Compound & Space group & Theory & Remark & Heat of formation [eV/atom] & measured \\
\hline
SnHg₄S₅ (tin mercury sulfide) & No. 156 & PBEsol & - & -0.18 & - \\
intermetallic MgZrZn & No. 129 & rSCAN & - & -0.15 & - \\
CaCu2GeS4 & I-42m & PBEsol & - & -0.77 & - \\
K2NaP & P63/mmc & HSE06 & - & -0.30 & - \\
Fe2WMoS8 & Imm2 & rev-vdW-DF2 & - & -0.72 & - \\
Sn₂SO₅ & No. 114 & LDA & doubtful: it includes the strain energy of another functional's geometry & -1.68 & - \\
Hf₄Te₃SeH₄I₄ & No. 160 & r²SCAN+rVV10 & - & -1.02 & - \\
strontium titanate & No. 38 & PBEsol & - & -3.28 & SrTiO3 (Pm-3m): formation enthalpy = -1680.7 kJ/mol (298 K) \\
intermetallic Ti₄PtAl₅ & No. 123 & OFR2 & doubtful: it includes the strain energy of another functional's geometry & -0.54 & - \\
Ni3Cu2Zn3 & Immm & SOGGA & doubtful: it includes the strain energy of another functional's geometry & -0.17 & - \\
intermetallic La₂YMn₄Sn₄ & No. 71 & MS0 & not the ground state; doubtful: it includes the strain energy of another functional's geometry & -0.44 & - \\
intermetallic Fe₂Co₅Ni & No. 139 & PBEsol & - & 0.00 & - \\
SrTiPb₂O₆ (strontium titanium lead oxide) & No. 99 & PBEsol & - & -2.09 & - \\
Cs₂Hg₂Te₃ (cesium mercury telluride) & No. 12 & PET-OMat-S (machine-learned potential) & - & -0.58 & - \\
ordered Ba₀.₅Sr₀.₅AuSH & No. 99 & r2SCAN & - & -0.76 & - \\
intermetallic LiHfRhSn & No. 216 & PBEsol & - & -0.76 & - \\
intermetallic Nb₂MoAl₇Co & No. 8 & vdW-DF2 & - & -0.30 & - \\
In₂Ga₄SeS₅ & No. 8 & LDA & doubtful: it includes the strain energy of another functional's geometry & -0.63 & - \\
MgCd3S2Se2 & R3m & HSE06 & - & -0.92 & - \\
MgIrAgIn & P-42m & MS-PBEl & doubtful: it includes the strain energy of another functional's geometry & -0.19 & - \\
KTlBr₂ (potassium thallium bromide) & No. 166 & N12 & - & -1.26 & - \\
B2 plutonium monoantimonide & - & MACE-MPA-0 (machine-learned potential) & - & -0.67 & PuSb (Fm-3m): formation enthalpy = -150 kJ/mol, or -0.77732 eV/atom (298 K) \\
intermetallic Rh₃Au₅ & No. 119 & RPA@r²SCAN & doubtful: it includes the strain energy of another functional's geometry & 0.17 & - \\
BaAg₂SiS₃Se & No. 1 & SG4 & - & -0.85 & - \\
intermetallic Nb₃W₅ & No. 229 & HSE06 & - & -0.05 & - \\
TlGeS₃ & No. 162 & PBEsol+D3(BJ) & - & -0.34 & - \\
Au₂ZnSiSe₂Te₂ & No. 5 & PBEsol & - & -0.14 & - \\
Y6ScBN8 & P2/m & PBEsol & - & -1.35 & - \\
Y2Ni3MnGe4 & P-4m2 & LDA & doubtful: it includes the strain energy of another functional's geometry & -0.69 & - \\
ordered In₀.₂₅Al₀.₅Ga₀.₂₅P₀.₇₅Sb₀.₂₅ & No. 46 & HSE06 & - & -0.41 & - \\
ScIn2YN4 & Pmm2 & MS2 & doubtful: it includes the strain energy of another functional's geometry & -0.76 & - \\
Sr2CuAuO4 & C2/m & MS2 & doubtful: it includes the strain energy of another functional's geometry & -1.55 & - \\